Calculated properties

When MnP-type FeP (space group Pnma) (-1% (010) biaxial strain) is calculated with DFT (PBEsol) (remark: doubtful), the D(E) averaged from about 0.2 eV below to about 0.2 eV above E_F is 0.303 states/eV per atom. We ran LAK on AgCu2Sn (space group Pmm2) (remark: doubtful) and found that its D(E) averaged from about 0.2 eV below to about 0.2 eV above E_F is 0.262 states/eV per atom. When TaZrS3Te (space group P3m1) (on the lattice of TaMoS3Te) is calculated with optB88-vdW, the D(E) averaged from about 0.2 eV below to about 0.2 eV above E_F is 0.743 states/eV per atom. When Co2Ni5 (space group Immm) (+2% uniaxial strain along [100]) is calculated with LDA (VWN), the D(E) averaged from about 0.2 eV below to about 0.2 eV above E_F is 1.314 states/eV per atom, the spin polarization ratio near the Fermi energy is -74.45 % and the highest spin moment of any atom is 1.645 Bohr magnetons. When Al2IrRh (space group P4/mmm) (using the RhCoAl2 cell parameters) is calculated with DFT (PBE), the D(E) averaged from about 0.2 eV below to about 0.2 eV above E_F is 0.241 states/eV per atom and the average Fermi velocity is 4.713 10⁵ m/s. We ran DFT (PBEsol) on Fe2PdRu (space group P4/mmm) (+0.75% (100) biaxial strain) (remark: not the ground state) and found that its D(E) averaged from about 0.2 eV below to about 0.2 eV above E_F is 1.573 states/eV per atom, its spin polarization ratio near the Fermi energy is -26.75 %, its highest spin moment of any atom is 2.796 Bohr magnetons, its ΔE vs. the undeformed cell is 0.276 meV atom⁻¹ and its ⟨σ_∥⟩ (tension positive) is 0.500 GPa. We ran DFT (PBE) on bcc Ni and found that its D(E) averaged from about 0.2 eV below to about 0.2 eV above E_F is 1.577 states/eV per atom, its average Fermi velocity is 2.785 10⁵ m/s, its spin polarization ratio near the Fermi energy is -63.43 % and its highest spin moment of any atom is 0.586 Bohr magnetons. In the lab, Ni (fcc, Fm-3m) shows an ordered moment of 0.6 μB (for Ni, 0 K, neutron diffraction). We ran r2SCAN meta-GGA on Au2Ca2Pb (space group P4/mbm) (uniaxial strain ∥ [110]: -1%) and found that its D(E) averaged from about 0.2 eV below to about 0.2 eV above E_F is 0.371 states/eV per atom and its uniaxial stress (tension positive) is -0.680 GPa. We ran DFT-LDA on Co2CrCuO4 (space group C2/m) (under biaxial strain of +1% in the (001) plane, other dimensions fixed) and found that its D(E) averaged from about 0.2 eV below to about 0.2 eV above E_F is 0.296 states/eV per atom, its spin polarization ratio near the Fermi energy is 6.58 % and its highest spin moment of any atom is 3.429 Bohr magnetons. We ran rev-vdW-DF2 on Si3C2Ge (space group Imm2) and found that its D(E) averaged from about 0.2 eV below to about 0.2 eV above E_F is 0.129 states/eV per atom. We ran LAK on BaHg2O5Sn (space group P3m1) (using the PbHg2SnO5 cell parameters) and found that its D(E) averaged from about 0.2 eV below to about 0.2 eV above E_F is 0.420 states/eV per atom. We ran DFT-LDA on CN3V4 (space group Cmmm) (using the Nb4CN3 cell parameters) and found that its D(E) averaged from about 0.2 eV below to about 0.2 eV above E_F is 0.937 states/eV per atom and its highest spin moment of any atom is 0.001 Bohr magnetons. We ran DFT (PBEsol) on CoTe2Zn (space group P3m1) (+1.5% (11-20) biaxial strain) and found that its D(E) averaged from about 0.2 eV below to about 0.2 eV above E_F is 0.678 states/eV per atom, its average Fermi velocity is 2.576 10⁵ m/s, its spin polarization ratio near the Fermi energy is -39.73 %, its highest spin moment of any atom is 1.795 Bohr magnetons, its ΔE vs. the undeformed cell is 2.634 meV atom⁻¹ and its ⟨σ_∥⟩ (tension positive) is 1.116 GPa. When CoGe4Pt3 (space group Pm) (+2.25% (001) biaxial strain) is calculated with DFT (PBE) (remark: doubtful: the average over energy may be far from the value at the Fermi level itself, and can even change the other way), the D(E) averaged from about 0.2 eV below to about 0.2 eV above E_F is 0.368 states/eV per atom. When Fe2Ni (space group I4/mmm) (at p = 4.5 GPa) is calculated with WC, the D(E) averaged from about 0.2 eV below to about 0.2 eV above E_F is 0.754 states/eV per atom, the average Fermi velocity is 3.755 10⁵ m/s, the spin polarization ratio near the Fermi energy is -23.16 % and the highest spin moment of any atom is 2.443 Bohr magnetons. We ran rSCAN on AlB2-type YB2 (space group P6/mmm) and found that its D(E) averaged from about 0.2 eV below to about 0.2 eV above E_F is 0.284 states/eV per atom and its average Fermi velocity is 6.573 10⁵ m/s. We ran DFT (PBE) on CMo2N2Nb (space group P3m1) and found that its D(E) averaged from about 0.2 eV below to about 0.2 eV above E_F is 0.340 states/eV per atom, its intraband plasma frequency ω_p (isotropic average) is 3.878 eV, its in-plane Drude plasma frequency is 4.210 eV, its Drude plasma frequency for light polarized along c is 3.109 eV, its product of resistivity and electron mean free path, averaged over directions is 13.65 10⁻¹⁶ Ω m² and its basal-plane ρλ is 12.27 10⁻¹⁶ Ω m². We ran DFT (PBE) on In3LuMgTl3 (space group P-4m2) (+1% (001) biaxial strain) and found that its D(E) averaged from about 0.2 eV below to about 0.2 eV above E_F is 0.571 states/eV per atom, its ΔE vs. the undeformed cell is 0.796 meV atom⁻¹ and its ⟨σ_∥⟩ (tension positive) is 0.305 GPa. When BiFeO6Sr2 (space group P4/mmm) is calculated with LAK, the D(E) averaged from about 0.2 eV below to about 0.2 eV above E_F is 0.082 states/eV per atom, the spin polarization ratio near the Fermi energy is 45.18 % and the highest spin moment of any atom is 3.995 Bohr magnetons. When NbS5Ta (space group Pm) is calculated with DFT (PBEsol), the D(E) averaged from about 0.2 eV below to about 0.2 eV above E_F is 0.577 states/eV per atom. We ran DFT (PBEsol) on WMo (space group Cmme) (+1.6% biaxial strain in the (001) plane) and found that its D(E) averaged from about 0.2 eV below to about 0.2 eV above E_F is 0.549 states/eV per atom, its ΔE vs. the undeformed cell is 11.55 meV atom⁻¹ and its ⟨σ_∥⟩ (tension positive) is 7.186 GPa. When kotulskite (PdTe) (space group P63/mmc) is calculated with vdW-DF-C09, the D(E) averaged from about 0.2 eV below to about 0.2 eV above E_F is 0.495 states/eV per atom and the average Fermi velocity is 5.918 10⁵ m/s. We ran optB88-vdW on Sn2ZrSe3Te3 (space group P3m1) and found that its D(E) averaged from about 0.2 eV below to about 0.2 eV above E_F is 0.308 states/eV per atom. We ran WC on GePt2Si (space group Pmc2_1) ([100] axis strained by +1.6%, remaining dimensions unchanged) and found that its D(E) averaged from about 0.2 eV below to about 0.2 eV above E_F is 0.239 states/eV per atom.